Relaxed structures from a DFT study of these cases:
- a 2-atom Sb cluster on bare ZrN(100)
- a single Sb adatom on bare ZrN(100)
- a 3-atom Sb cluster on bare ZrN(100)
- a 4-atom Sb cluster on bare ZrN(100)
- a 5-atom Sb cluster on bare ZrN(100)
- a 6-atom Sb cluster on bare ZrN(100)

They can include metastable forms and reference structures, such as a clean host or a free molecule. Learned potentials proposed many of the starting structures, and made any amorphous part.

A slab (N52Sb4Zr52), relaxed in r2SCAN+rVV10 with the first 52 atoms held:
108
Lattice="11.6696 0 0 0 11.6696 0 0 0 25.4" pbc="T T F"
N 0 0 2
Zr 2.244 0.449 2
N 4.488 0.898 2
Zr 6.732 1.346 2
N 8.977 1.795 2
Zr 11.221 2.244 2
N 1.795 2.693 2
Zr 4.04 3.142 2
N 6.284 3.591 2
Zr 8.528 4.04 2
N 10.772 4.488 2
Zr 1.346 4.937 2
N 3.591 5.386 2
Zr 5.835 5.835 2
N 8.079 6.284 2
Zr 10.323 6.732 2
N 0.898 7.181 2
Zr 3.142 7.63 2
N 5.386 8.079 2
Zr 7.63 8.528 2
N 9.874 8.977 2
Zr 0.449 9.425 2
N 2.693 9.874 2
Zr 4.937 10.323 2
N 7.181 10.772 2
Zr 9.425 11.221 2
Zr 0 0 4.289
N 2.244 0.449 4.289
Zr 4.488 0.898 4.289
N 6.732 1.346 4.289
Zr 8.977 1.795 4.289
N 11.221 2.244 4.289
Zr 1.795 2.693 4.289
N 4.04 3.142 4.289
Zr 6.284 3.591 4.289
N 8.528 4.04 4.289
Zr 10.772 4.488 4.289
N 1.346 4.937 4.289
Zr 3.591 5.386 4.289
N 5.835 5.835 4.289
Zr 8.079 6.284 4.289
N 10.323 6.732 4.289
Zr 0.898 7.181 4.289
N 3.142 7.63 4.289
Zr 5.386 8.079 4.289
N 7.63 8.528 4.289
Zr 9.874 8.977 4.289
N 0.449 9.425 4.289
Zr 2.693 9.874 4.289
N 4.937 10.323 4.289
Zr 7.181 10.772 4.289
N 9.425 11.221 4.289
Zr 2.231 0.444 6.569
Zr 6.774 1.321 6.577
N 8.984 1.794 6.649
Zr 11.196 2.215 6.568
N 1.794 2.689 6.645
Zr 4.047 3.143 6.572
Zr 8.533 4.021 6.561
Zr 1.355 4.942 6.587
N 3.595 5.381 6.604
Zr 5.832 5.832 6.578
Zr 10.32 6.749 6.569
N 0.888 7.189 6.615
Zr 3.134 7.627 6.589
N 5.39 8.084 6.647
Zr 7.643 8.563 6.571
Zr 0.422 9.438 6.582
N 2.692 9.877 6.635
Zr 4.952 10.329 6.565
N 7.182 10.767 6.649
Zr 9.422 11.22 6.578
N 11.667 0.003 6.675
N 4.49 0.895 6.663
N 6.293 3.584 6.659
N 10.771 4.489 6.656
N 8.08 6.282 6.655
N 9.867 8.977 6.677
N 6.677 1.38 8.719
N 11.265 2.302 8.736
N 7.598 8.463 8.739
N 9.436 11.214 8.73
Zr 4.505 0.89 8.839
Zr 1.805 2.693 8.814
Zr 6.292 3.584 8.837
N 8.536 4.048 8.844
Zr 10.785 4.476 8.818
Zr 3.59 5.394 8.782
Zr 8.082 6.292 8.818
Zr 0.903 7.176 8.787
Zr 5.382 8.076 8.817
Zr 2.679 9.863 8.79
N 4.931 10.315 8.847
N 2.259 0.443 8.869
N 4.044 3.131 8.9
N 1.344 4.93 8.922
N 5.85 5.831 8.915
N 10.324 6.722 8.868
N 3.14 7.638 8.938
N 0.427 9.443 8.927
Zr 11.648 0.015 8.974
Zr 8.974 1.777 9.049
Zr 9.857 8.994 8.976
Zr 7.194 10.777 9.051
Sb 7.283 0.979 11.393
Sb 10.739 1.389 11.473
Sb 8.237 9.302 11.476
Sb 9.123 11.424 13.202

A slab (N52Sb4Zr52), relaxed in RPBE with the first 52 atoms held:
108
Lattice="11.6696 0 0 0 11.6696 0 0 0 25.4" pbc="T T F"
N 0 0 2
Zr 2.244 0.449 2
N 4.488 0.898 2
Zr 6.732 1.346 2
N 8.977 1.795 2
Zr 11.221 2.244 2
N 1.795 2.693 2
Zr 4.04 3.142 2
N 6.284 3.591 2
Zr 8.528 4.04 2
N 10.772 4.488 2
Zr 1.346 4.937 2
N 3.591 5.386 2
Zr 5.835 5.835 2
N 8.079 6.284 2
Zr 10.323 6.732 2
N 0.898 7.181 2
Zr 3.142 7.63 2
N 5.386 8.079 2
Zr 7.63 8.528 2
N 9.874 8.977 2
Zr 0.449 9.425 2
N 2.693 9.874 2
Zr 4.937 10.323 2
N 7.181 10.772 2
Zr 9.425 11.221 2
Zr 0 0 4.289
N 2.244 0.449 4.289
Zr 4.488 0.898 4.289
N 6.732 1.346 4.289
Zr 8.977 1.795 4.289
N 11.221 2.244 4.289
Zr 1.795 2.693 4.289
N 4.04 3.142 4.289
Zr 6.284 3.591 4.289
N 8.528 4.04 4.289
Zr 10.772 4.488 4.289
N 1.346 4.937 4.289
Zr 3.591 5.386 4.289
N 5.835 5.835 4.289
Zr 8.079 6.284 4.289
N 10.323 6.732 4.289
Zr 0.898 7.181 4.289
N 3.142 7.63 4.289
Zr 5.386 8.079 4.289
N 7.63 8.528 4.289
Zr 9.874 8.977 4.289
N 0.449 9.425 4.289
Zr 2.693 9.874 4.289
N 4.937 10.323 4.289
Zr 7.181 10.772 4.289
N 9.425 11.221 4.289
Zr 2.231 0.449 6.622
Zr 6.771 1.355 6.624
N 8.977 1.795 6.64
Zr 11.182 2.236 6.624
Zr 4.052 3.142 6.622
Zr 8.536 4.001 6.624
Zr 1.339 4.933 6.625
N 3.591 5.383 6.641
Zr 5.839 5.827 6.625
Zr 10.323 6.72 6.622
N 0.895 7.181 6.641
Zr 3.142 7.63 6.627
N 5.388 8.079 6.641
Zr 7.63 8.541 6.622
Zr 0.444 9.433 6.625
N 2.693 9.877 6.641
Zr 4.945 10.328 6.625
Zr 9.418 11.259 6.624
N 11.662 0.004 6.679
N 4.498 0.901 6.665
N 1.785 2.69 6.665
N 6.292 3.587 6.679
N 10.768 4.481 6.679
N 8.082 6.274 6.665
N 9.871 8.987 6.665
N 7.185 10.78 6.679
Zr 4.465 0.889 8.847
N 6.736 1.347 8.831
N 11.217 2.244 8.831
Zr 1.819 2.701 8.847
N 8.528 4.036 8.831
Zr 3.597 5.389 8.842
Zr 8.071 6.307 8.847
Zr 0.901 7.175 8.842
Zr 5.383 8.085 8.842
Zr 9.883 8.953 8.847
Zr 2.687 9.871 8.842
N 9.426 11.225 8.831
Zr 11.647 0.016 8.957
N 2.237 0.456 8.997
N 4.046 3.135 8.997
Zr 6.306 3.574 8.956
Zr 10.756 4.466 8.957
N 1.346 4.926 8.993
N 5.847 5.834 8.993
N 10.316 6.726 8.996
N 3.142 7.63 9.007
N 7.638 8.534 8.997
N 0.437 9.426 8.993
N 4.938 10.335 8.993
Zr 7.198 10.794 8.957
Zr 8.977 1.796 9.524
Sb 7.849 0.101 11.95
Sb 10.671 0.669 11.95
Sb 7.282 2.923 11.95
Sb 10.104 3.491 11.95

A slab (N52Sb4Zr52), relaxed in PBEsol with the first 52 atoms held:
108
Lattice="11.6696 0 0 0 11.6696 0 0 0 25.4" pbc="T T F"
N 0 0 2
Zr 2.244 0.449 2
N 4.488 0.898 2
Zr 6.732 1.346 2
N 8.977 1.795 2
Zr 11.221 2.244 2
N 1.795 2.693 2
Zr 4.04 3.142 2
N 6.284 3.591 2
Zr 8.528 4.04 2
N 10.772 4.488 2
Zr 1.346 4.937 2
N 3.591 5.386 2
Zr 5.835 5.835 2
N 8.079 6.284 2
Zr 10.323 6.732 2
N 0.898 7.181 2
Zr 3.142 7.63 2
N 5.386 8.079 2
Zr 7.63 8.528 2
N 9.874 8.977 2
Zr 0.449 9.425 2
N 2.693 9.874 2
Zr 4.937 10.323 2
N 7.181 10.772 2
Zr 9.425 11.221 2
Zr 0 0 4.289
N 2.244 0.449 4.289
Zr 4.488 0.898 4.289
N 6.732 1.346 4.289
Zr 8.977 1.795 4.289
N 11.221 2.244 4.289
Zr 1.795 2.693 4.289
N 4.04 3.142 4.289
Zr 6.284 3.591 4.289
N 8.528 4.04 4.289
Zr 10.772 4.488 4.289
N 1.346 4.937 4.289
Zr 3.591 5.386 4.289
N 5.835 5.835 4.289
Zr 8.079 6.284 4.289
N 10.323 6.732 4.289
Zr 0.898 7.181 4.289
N 3.142 7.63 4.289
Zr 5.386 8.079 4.289
N 7.63 8.528 4.289
Zr 9.874 8.977 4.289
N 0.449 9.425 4.289
Zr 2.693 9.874 4.289
N 4.937 10.323 4.289
Zr 7.181 10.772 4.289
N 9.425 11.221 4.289
N 11.663 0.003 6.609
Zr 2.231 0.447 6.556
N 4.495 0.901 6.602
Zr 6.77 1.355 6.559
N 8.977 1.795 6.636
Zr 11.183 2.236 6.559
N 1.789 2.69 6.602
Zr 4.053 3.144 6.556
N 6.29 3.588 6.608
Zr 8.536 4.002 6.559
N 10.77 4.482 6.608
Zr 1.339 4.933 6.559
N 3.59 5.384 6.582
Zr 5.838 5.828 6.559
N 8.082 6.277 6.602
Zr 10.325 6.719 6.556
N 0.896 7.182 6.582
Zr 3.142 7.63 6.561
N 5.388 8.079 6.582
Zr 7.628 8.541 6.556
N 9.871 8.983 6.602
Zr 0.445 9.433 6.559
N 2.693 9.876 6.582
Zr 4.944 10.327 6.559
N 7.184 10.779 6.609
Zr 9.417 11.258 6.559
Zr 4.47 0.891 8.742
N 6.704 1.34 8.728
N 11.249 2.251 8.728
Zr 1.814 2.7 8.742
N 8.521 4.068 8.727
Zr 3.595 5.39 8.736
Zr 8.072 6.302 8.742
Zr 0.902 7.177 8.736
Zr 5.382 8.084 8.736
Zr 9.881 8.958 8.742
Zr 2.688 9.87 8.736
N 9.432 11.193 8.728
Zr 11.655 0.011 8.829
Zr 6.298 3.58 8.829
Zr 10.761 4.474 8.829
Zr 7.191 10.786 8.829
N 2.244 0.454 8.871
N 4.04 3.137 8.871
N 1.351 4.931 8.87
N 5.841 5.839 8.87
N 10.318 6.732 8.871
N 3.142 7.63 8.883
N 7.635 8.528 8.871
N 0.442 9.421 8.87
N 4.933 10.33 8.87
Zr 8.976 1.796 9.28
Sb 7.871 0.137 11.684
Sb 10.633 0.691 11.684
Sb 7.318 2.901 11.685
Sb 10.081 3.454 11.686

A slab (N52Sb4Zr52), relaxed in RPBE with the first 52 atoms held:
108
Lattice="11.6696 0 0 0 11.6696 0 0 0 25.4" pbc="T T F"
N 0 0 2
Zr 2.244 0.449 2
N 4.488 0.898 2
Zr 6.732 1.346 2
N 8.977 1.795 2
Zr 11.221 2.244 2
N 1.795 2.693 2
Zr 4.04 3.142 2
N 6.284 3.591 2
Zr 8.528 4.04 2
N 10.772 4.488 2
Zr 1.346 4.937 2
N 3.591 5.386 2
Zr 5.835 5.835 2
N 8.079 6.284 2
Zr 10.323 6.732 2
N 0.898 7.181 2
Zr 3.142 7.63 2
N 5.386 8.079 2
Zr 7.63 8.528 2
N 9.874 8.977 2
Zr 0.449 9.425 2
N 2.693 9.874 2
Zr 4.937 10.323 2
N 7.181 10.772 2
Zr 9.425 11.221 2
Zr 0 0 4.289
N 2.244 0.449 4.289
Zr 4.488 0.898 4.289
N 6.732 1.346 4.289
Zr 8.977 1.795 4.289
N 11.221 2.244 4.289
Zr 1.795 2.693 4.289
N 4.04 3.142 4.289
Zr 6.284 3.591 4.289
N 8.528 4.04 4.289
Zr 10.772 4.488 4.289
N 1.346 4.937 4.289
Zr 3.591 5.386 4.289
N 5.835 5.835 4.289
Zr 8.079 6.284 4.289
N 10.323 6.732 4.289
Zr 0.898 7.181 4.289
N 3.142 7.63 4.289
Zr 5.386 8.079 4.289
N 7.63 8.528 4.289
Zr 9.874 8.977 4.289
N 0.449 9.425 4.289
Zr 2.693 9.874 4.289
N 4.937 10.323 4.289
Zr 7.181 10.772 4.289
N 9.425 11.221 4.289
Zr 2.231 0.443 6.611
Zr 6.771 1.323 6.635
Zr 11.199 2.219 6.614
Zr 4.044 3.143 6.612
Zr 8.532 4.023 6.603
Zr 1.351 4.941 6.625
N 3.591 5.384 6.631
Zr 5.833 5.835 6.619
Zr 10.32 6.749 6.609
N 0.891 7.187 6.64
Zr 3.135 7.63 6.624
Zr 7.641 8.56 6.619
Zr 0.428 9.436 6.624
Zr 4.95 10.327 6.609
Zr 9.427 11.219 6.619
N 11.666 0.002 6.699
N 4.494 0.897 6.676
N 8.983 1.792 6.676
N 1.79 2.689 6.665
N 6.292 3.581 6.67
N 10.771 4.487 6.675
N 8.08 6.287 6.671
N 5.391 8.084 6.666
N 9.868 8.978 6.701
N 2.692 9.876 6.653
N 7.183 10.769 6.677
N 11.255 2.294 8.827
Zr 3.591 5.391 8.835
Zr 0.901 7.178 8.84
N 7.6 8.479 8.838
Zr 2.681 9.867 8.84
N 9.438 11.212 8.807
Zr 4.493 0.89 8.864
N 6.691 1.372 8.856
Zr 1.808 2.694 8.86
Zr 6.289 3.594 8.864
N 8.533 4.043 8.94
Zr 10.78 4.486 8.861
Zr 8.082 6.286 8.858
Zr 5.377 8.075 8.86
N 4.934 10.319 8.943
Zr 11.658 0.013 9.02
N 2.261 0.444 8.959
N 4.043 3.136 8.985
N 1.346 4.934 8.998
N 5.845 5.833 8.998
N 10.326 6.719 8.958
N 3.139 7.636 9.012
Zr 9.862 8.988 9.021
N 0.434 9.437 9.011
Zr 8.983 1.771 9.079
Zr 7.204 10.772 9.08
Sb 10.756 1.374 11.619
Sb 8.286 9.324 11.64
Sb 7.517 0.823 11.652
Sb 9.364 11.297 13.477

A slab (N52Sb4Zr52), relaxed in PBEsol with the first 52 atoms held:
108
Lattice="11.6696 0 0 0 11.6696 0 0 0 25.4" pbc="T T F"
N 0 0 2
Zr 2.244 0.449 2
N 4.488 0.898 2
Zr 6.732 1.346 2
N 8.977 1.795 2
Zr 11.221 2.244 2
N 1.795 2.693 2
Zr 4.04 3.142 2
N 6.284 3.591 2
Zr 8.528 4.04 2
N 10.772 4.488 2
Zr 1.346 4.937 2
N 3.591 5.386 2
Zr 5.835 5.835 2
N 8.079 6.284 2
Zr 10.323 6.732 2
N 0.898 7.181 2
Zr 3.142 7.63 2
N 5.386 8.079 2
Zr 7.63 8.528 2
N 9.874 8.977 2
Zr 0.449 9.425 2
N 2.693 9.874 2
Zr 4.937 10.323 2
N 7.181 10.772 2
Zr 9.425 11.221 2
Zr 0 0 4.289
N 2.244 0.449 4.289
Zr 4.488 0.898 4.289
N 6.732 1.346 4.289
Zr 8.977 1.795 4.289
N 11.221 2.244 4.289
Zr 1.795 2.693 4.289
N 4.04 3.142 4.289
Zr 6.284 3.591 4.289
N 8.528 4.04 4.289
Zr 10.772 4.488 4.289
N 1.346 4.937 4.289
Zr 3.591 5.386 4.289
N 5.835 5.835 4.289
Zr 8.079 6.284 4.289
N 10.323 6.732 4.289
Zr 0.898 7.181 4.289
N 3.142 7.63 4.289
Zr 5.386 8.079 4.289
N 7.63 8.528 4.289
Zr 9.874 8.977 4.289
N 0.449 9.425 4.289
Zr 2.693 9.874 4.289
N 4.937 10.323 4.289
Zr 7.181 10.772 4.289
N 9.425 11.221 4.289
Zr 8.533 4.026 6.547
Zr 4.949 10.328 6.549
N 11.666 0.001 6.632
Zr 2.233 0.443 6.551
N 4.493 0.898 6.612
Zr 6.772 1.323 6.575
N 8.984 1.793 6.61
Zr 11.199 2.219 6.558
N 1.791 2.689 6.605
Zr 4.044 3.143 6.551
N 6.291 3.583 6.609
N 10.772 4.487 6.613
Zr 1.35 4.939 6.561
N 3.592 5.384 6.577
Zr 5.835 5.834 6.556
N 8.08 6.286 6.611
Zr 10.32 6.745 6.551
N 0.892 7.185 6.583
Zr 3.136 7.629 6.559
N 5.391 8.084 6.609
Zr 7.642 8.559 6.56
N 9.869 8.977 6.634
Zr 0.43 9.435 6.56
N 2.693 9.875 6.593
N 7.183 10.768 6.611
Zr 9.427 11.218 6.553
N 11.263 2.301 8.739
Zr 3.59 5.391 8.732
Zr 0.899 7.178 8.737
N 7.593 8.469 8.742
Zr 2.683 9.868 8.737
N 9.447 11.205 8.704
N 2.263 0.444 8.845
Zr 4.498 0.89 8.761
N 6.683 1.379 8.765
Zr 1.803 2.691 8.758
Zr 6.293 3.588 8.76
N 8.531 4.049 8.829
Zr 10.778 4.481 8.761
Zr 8.082 6.29 8.759
N 10.329 6.717 8.844
Zr 5.382 8.081 8.76
N 4.928 10.319 8.832
Zr 11.654 0.003 8.881
Zr 8.981 1.772 8.92
N 4.043 3.138 8.865
N 1.347 4.934 8.876
N 5.843 5.833 8.873
N 3.139 7.634 8.885
Zr 9.868 8.993 8.883
N 0.44 9.432 8.886
Zr 7.202 10.774 8.923
Sb 10.698 1.349 11.417
Sb 8.261 9.355 11.422
Sb 7.566 0.792 11.452
Sb 9.378 11.255 13.245

A slab (N52Sb5Zr52), relaxed in r2SCAN+rVV10 with the first 52 atoms held:
109
Lattice="11.6696 0 0 0 11.6696 0 0 0 25.4" pbc="T T F"
N 0 0 2
Zr 2.244 0.449 2
N 4.488 0.898 2
Zr 6.732 1.346 2
N 8.977 1.795 2
Zr 11.221 2.244 2
N 1.795 2.693 2
Zr 4.04 3.142 2
N 6.284 3.591 2
Zr 8.528 4.04 2
N 10.772 4.488 2
Zr 1.346 4.937 2
N 3.591 5.386 2
Zr 5.835 5.835 2
N 8.079 6.284 2
Zr 10.323 6.732 2
N 0.898 7.181 2
Zr 3.142 7.63 2
N 5.386 8.079 2
Zr 7.63 8.528 2
N 9.874 8.977 2
Zr 0.449 9.425 2
N 2.693 9.874 2
Zr 4.937 10.323 2
N 7.181 10.772 2
Zr 9.425 11.221 2
Zr 0 0 4.289
N 2.244 0.449 4.289
Zr 4.488 0.898 4.289
N 6.732 1.346 4.289
Zr 8.977 1.795 4.289
N 11.221 2.244 4.289
Zr 1.795 2.693 4.289
N 4.04 3.142 4.289
Zr 6.284 3.591 4.289
N 8.528 4.04 4.289
Zr 10.772 4.488 4.289
N 1.346 4.937 4.289
Zr 3.591 5.386 4.289
N 5.835 5.835 4.289
Zr 8.079 6.284 4.289
N 10.323 6.732 4.289
Zr 0.898 7.181 4.289
N 3.142 7.63 4.289
Zr 5.386 8.079 4.289
N 7.63 8.528 4.289
Zr 9.874 8.977 4.289
N 0.449 9.425 4.289
Zr 2.693 9.874 4.289
N 4.937 10.323 4.289
Zr 7.181 10.772 4.289
N 9.425 11.221 4.289
Zr 2.24 0.455 6.582
N 4.491 0.902 6.61
Zr 6.742 1.351 6.579
Zr 11.206 2.278 6.593
Zr 4.021 3.137 6.579
N 6.29 3.591 6.636
Zr 8.568 4.043 6.571
N 10.771 4.486 6.643
Zr 1.305 4.926 6.577
N 3.58 5.382 6.633
Zr 5.847 5.836 6.573
N 8.084 6.28 6.646
Zr 10.331 6.695 6.571
N 0.899 7.174 6.641
Zr 3.14 7.627 6.576
N 5.393 8.076 6.609
Zr 7.638 8.521 6.574
Zr 0.45 9.411 6.57
N 2.686 9.873 6.604
Zr 4.936 10.325 6.586
Zr 9.43 11.239 6.559
N 11.666 0.001 6.681
N 8.975 1.801 6.674
N 1.784 2.695 6.655
N 9.877 8.976 6.673
N 7.192 10.773 6.666
N 8.511 4.034 8.75
N 1.363 4.942 8.748
N 10.326 6.766 8.742
N 9.426 11.229 8.739
Zr 4.466 0.897 8.785
N 11.209 2.226 8.768
Zr 6.249 3.587 8.788
Zr 3.615 5.393 8.79
Zr 5.383 8.074 8.781
Zr 2.719 9.865 8.778
N 2.227 0.455 8.927
N 6.733 1.365 8.88
Zr 1.775 2.724 8.905
N 4.029 3.151 8.921
N 5.839 5.828 8.915
Zr 8.082 6.266 8.893
Zr 0.913 7.162 8.888
N 3.145 7.617 8.912
N 7.639 8.506 8.854
Zr 9.886 8.92 8.862
N 0.461 9.404 8.854
Zr 7.126 10.77 8.861
Zr 0.061 11.655 8.87
Zr 8.987 1.864 8.983
N 4.949 10.324 8.951
Zr 10.771 4.513 9.388
Sb 9.454 11.152 10.918
Sb 0.734 3.423 11.789
Sb 9.118 5.787 11.755
Sb 0.244 6.228 11.762
Sb 9.586 2.983 11.85

A slab (N52Sb5Zr52), relaxed in r2SCAN+rVV10 with the first 52 atoms held:
109
Lattice="11.6696 0 0 0 11.6696 0 0 0 25.4" pbc="T T F"
N 0 0 2
Zr 2.244 0.449 2
N 4.488 0.898 2
Zr 6.732 1.346 2
N 8.977 1.795 2
Zr 11.221 2.244 2
N 1.795 2.693 2
Zr 4.04 3.142 2
N 6.284 3.591 2
Zr 8.528 4.04 2
N 10.772 4.488 2
Zr 1.346 4.937 2
N 3.591 5.386 2
Zr 5.835 5.835 2
N 8.079 6.284 2
Zr 10.323 6.732 2
N 0.898 7.181 2
Zr 3.142 7.63 2
N 5.386 8.079 2
Zr 7.63 8.528 2
N 9.874 8.977 2
Zr 0.449 9.425 2
N 2.693 9.874 2
Zr 4.937 10.323 2
N 7.181 10.772 2
Zr 9.425 11.221 2
Zr 0 0 4.289
N 2.244 0.449 4.289
Zr 4.488 0.898 4.289
N 6.732 1.346 4.289
Zr 8.977 1.795 4.289
N 11.221 2.244 4.289
Zr 1.795 2.693 4.289
N 4.04 3.142 4.289
Zr 6.284 3.591 4.289
N 8.528 4.04 4.289
Zr 10.772 4.488 4.289
N 1.346 4.937 4.289
Zr 3.591 5.386 4.289
N 5.835 5.835 4.289
Zr 8.079 6.284 4.289
N 10.323 6.732 4.289
Zr 0.898 7.181 4.289
N 3.142 7.63 4.289
Zr 5.386 8.079 4.289
N 7.63 8.528 4.289
Zr 9.874 8.977 4.289
N 0.449 9.425 4.289
Zr 2.693 9.874 4.289
N 4.937 10.323 4.289
Zr 7.181 10.772 4.289
N 9.425 11.221 4.289
Zr 2.252 0.442 6.574
Zr 6.734 1.332 6.569
N 8.969 1.794 6.603
Zr 11.22 2.246 6.587
Zr 4.044 3.161 6.558
Zr 8.524 4.046 6.582
N 10.775 4.493 6.609
Zr 1.355 4.941 6.577
Zr 5.821 5.869 6.593
Zr 10.304 6.727 6.578
N 0.904 7.182 6.637
Zr 3.183 7.635 6.571
N 5.385 8.076 6.643
Zr 7.588 8.516 6.576
N 9.864 8.972 6.634
Zr 0.462 9.428 6.571
N 2.698 9.87 6.645
Zr 4.945 10.284 6.571
N 7.183 10.765 6.641
Zr 9.424 11.219 6.575
N 0.007 11.667 6.609
N 4.491 0.898 6.672
N 1.806 2.694 6.665
N 6.28 3.592 6.681
N 3.589 5.392 6.675
N 8.067 6.286 6.655
N 4.04 3.152 8.74
N 7.649 8.532 8.748
N 4.94 10.358 8.742
Zr 9.002 1.786 8.778
Zr 10.751 4.486 8.785
N 5.825 5.816 8.768
Zr 0.866 7.179 8.787
N 3.123 7.624 8.751
Zr 9.897 8.985 8.789
Zr 11.667 11.667 8.781
N 2.252 0.427 8.854
Zr 4.5 0.842 8.862
N 6.745 1.325 8.854
Zr 1.741 2.688 8.859
Zr 6.343 3.578 8.87
N 8.51 4.046 8.926
N 1.346 4.955 8.877
Zr 8.059 6.313 8.905
N 10.312 6.743 8.918
N 0.452 9.418 8.912
Zr 2.696 9.86 8.893
Zr 7.195 10.754 8.887
N 9.429 11.207 8.91
N 11.233 2.244 8.952
Zr 3.598 5.453 8.983
Zr 5.385 8.102 9.389
Sb 4.072 3.075 10.922
Sb 4.206 6.574 11.85
Sb 7.022 7.012 11.79
Sb 3.734 9.377 11.757
Sb 6.529 9.817 11.76

A slab (N52Sb5Zr52), relaxed in r2SCAN+rVV10 with the first 52 atoms held:
109
Lattice="11.6696 0 0 0 11.6696 0 0 0 25.4" pbc="T T F"
N 0 0 2
Zr 2.244 0.449 2
N 4.488 0.898 2
Zr 6.732 1.346 2
N 8.977 1.795 2
Zr 11.221 2.244 2
N 1.795 2.693 2
Zr 4.04 3.142 2
N 6.284 3.591 2
Zr 8.528 4.04 2
N 10.772 4.488 2
Zr 1.346 4.937 2
N 3.591 5.386 2
Zr 5.835 5.835 2
N 8.079 6.284 2
Zr 10.323 6.732 2
N 0.898 7.181 2
Zr 3.142 7.63 2
N 5.386 8.079 2
Zr 7.63 8.528 2
N 9.874 8.977 2
Zr 0.449 9.425 2
N 2.693 9.874 2
Zr 4.937 10.323 2
N 7.181 10.772 2
Zr 9.425 11.221 2
Zr 0 0 4.289
N 2.244 0.449 4.289
Zr 4.488 0.898 4.289
N 6.732 1.346 4.289
Zr 8.977 1.795 4.289
N 11.221 2.244 4.289
Zr 1.795 2.693 4.289
N 4.04 3.142 4.289
Zr 6.284 3.591 4.289
N 8.528 4.04 4.289
Zr 10.772 4.488 4.289
N 1.346 4.937 4.289
Zr 3.591 5.386 4.289
N 5.835 5.835 4.289
Zr 8.079 6.284 4.289
N 10.323 6.732 4.289
Zr 0.898 7.181 4.289
N 3.142 7.63 4.289
Zr 5.386 8.079 4.289
N 7.63 8.528 4.289
Zr 9.874 8.977 4.289
N 0.449 9.425 4.289
Zr 2.693 9.874 4.289
N 4.937 10.323 4.289
Zr 7.181 10.772 4.289
N 9.425 11.221 4.289
Zr 2.227 0.441 6.563
Zr 6.775 1.321 6.585
Zr 11.195 2.202 6.585
N 1.786 2.683 6.64
Zr 4.042 3.149 6.576
N 6.293 3.581 6.639
Zr 8.535 4.022 6.563
Zr 1.354 4.935 6.576
N 3.591 5.386 6.594
Zr 5.828 5.837 6.576
Zr 10.316 6.75 6.562
N 0.888 7.191 6.639
Zr 3.14 7.623 6.576
N 5.395 8.088 6.639
Zr 7.656 8.57 6.585
Zr 0.407 9.451 6.585
Zr 4.954 10.331 6.563
Zr 9.425 11.22 6.575
N 0 -0.001 6.659
N 4.49 0.898 6.655
N 8.977 1.796 6.659
N 10.772 4.487 6.655
N 8.079 6.285 6.654
N 9.874 8.977 6.658
N 2.691 9.874 6.655
N 7.181 10.773 6.658
N 9.426 11.221 8.721
Zr 4.495 0.902 8.81
N 6.663 1.391 8.767
N 11.266 2.314 8.766
Zr 1.806 2.7 8.805
Zr 6.277 3.602 8.804
Zr 10.776 4.483 8.81
Zr 3.591 5.386 8.776
Zr 8.075 6.289 8.809
Zr 0.904 7.17 8.804
Zr 5.375 8.072 8.804
N 7.585 8.458 8.766
N 0.518 9.38 8.766
Zr 2.688 9.87 8.809
N 2.254 0.446 8.851
N 4.044 3.131 8.92
N 8.53 4.05 8.851
N 1.336 4.933 8.92
N 5.846 5.839 8.921
N 10.32 6.723 8.851
N 3.138 7.641 8.921
N 4.927 10.326 8.851
Zr 8.979 1.771 9.052
Zr 9.871 9.001 9.052
Zr 7.206 10.774 9.051
Zr 11.645 11.666 9.053
Sb 7.505 0.827 11.471
Sb 10.704 1.474 11.471
Sb 8.148 9.303 11.474
Sb 11.348 9.941 11.47
Sb 9.429 11.223 13.322
